Computed values

| compound | space group | case | functional | surface energy σ [J m⁻²] | experiment |
|---|---|---|---|---|---|
| double perovskite La$_2$MgGeO$_6$ | - | (10-11)-oriented surface, outermost layer a half-occupied layer of Mg, subsurface O | r²SCAN | 1.77 | - |
| ZrS3 | Cmcm | (010) surface, ending in 2 S over Zr | r²SCAN+rVV10 | 0.14 | - |
| Rh2O3(II)-type Fe$_2$O$_3$ | Pbcn | (001)-oriented surface, outermost layer a half-occupied layer of O, subsurface O and Fe | r²SCAN+U | 1.51 | Fe2O3 (R-3c): mean surface energy 1.357 J/m² |
| MgGa$_2$V$_3$O$_8$ | C2/m | (001)-oriented surface, outermost layer a half-occupied layer of Mg, subsurface Ga | r²SCAN | 1.51 | - |